DFT results

At the r2SCAN level, the neutral point defect V_Ga in RbGaP (space group C2/m) (36-site supercell, all Δμ = 0 relative to the elemental phases) shows an E_f of 2.51 eV.

According to optB88-vdW, the neutral point defect Y_i in Y4Sb3S (space group Cmmm) (32-site supercell, all Δμ = 0 relative to the elemental phases) (remark: doubtful: it includes the strain energy of another functional's geometry) has an E_f of 3.16 eV.

According to HSE06, the neutral point defect Se_S (site 2 of 3) in Zn2SSe (space group P1) (36-site supercell, all Δμ = 0 relative to the elemental phases) (remark: doubtful: it includes the strain energy of another functional's geometry) has an E_f of 0.23 eV.

According to optB86b-vdW, the neutral point defect Ge_Ru in Ru2GeSi (space group Fm-3m) (32-site supercell, all Δμ = 0 relative to the elemental phases) (remark: doubtful: it includes the strain energy of another functional's geometry) has an E_f of 4.16 eV.

According to HSE06, a neutral Sn vacancy (site 3 of 3) in Sn3Ge13 (space group Cm) (48-atom cell, Sn-rich) (remark: doubtful: it includes the strain energy of another functional's geometry) has an E_f of 1.81 eV.

At the r2SCAN+SOC level, the neutral point defect V_Ru in Ru2GaP (space group P4/mmm) (32-site supercell, all Δμ = 0 relative to the elemental phases) (remark: doubtful: it includes the strain energy of another functional's geometry) shows an E_f of 1.36 eV.

According to PET-MAD-S 1.6 (machine-learned potential), the neutral point defect Se_S (site 2 of 5) in a sheet of Hf2SnS5Se (27-site supercell, all Δμ = 0 relative to the elemental phases) has an E_f of 0.26 eV.

At the PET-OMat-S (machine-learned potential) level, the neutral point defect V_Fe (site 2 of 4) in MgSc3Fe8 (space group R3m) (36-site supercell, all Δμ = 0 relative to the elemental phases) shows an E_f of 2.43 eV.